{"compound": "tetragonal LaIrCoSi2", "space_group": "I-4m2, #119", "method": "DFT-r2SCAN", "lattice parameter a [Å]": 4.036, "lattice parameter c [Å]": 10.39}
{"compound": "GaSF", "system": "Br substituting for S in a sheet, 1 in 12", "method": "DFT-r2SCAN", "lattice parameter a [Å]": 3.693, "geometric thickness (center to center of the outermost atoms) [Å]": 2.768, "mean dopant–neighbour distance over the 3 closest atoms [Å]": 2.625, "relative change in area per atom [%]": 3.518}
{"compound": "2H-NbS2", "system": "strontium substituting for niobium (SrNb), 1/8 substitution", "method": "r²SCAN+D3(BJ)", "lattice parameter a [Å]": 3.432, "lattice parameter c [Å]": 11.80, "mean dopant–neighbour distance over the 6 closest atoms [Å]": 2.727, "relative variation of the volume per atom [%]": 4.692}
{"compound": "monoclinic TaNb3AsP3", "space_group": "C2, #5", "method": "DFT-r2SCAN", "lattice parameter a [Å]": 4.763, "b-axis length [Å]": 11.50, "lattice parameter c [Å]": 4.759, "interaxial angle β in the conventional cell [deg]": 90.31}